Compound, Symmetry, Method, Computed E_gap [eV]
Na₃PuSb₂Se₆, C2/m, HSE06, 1.97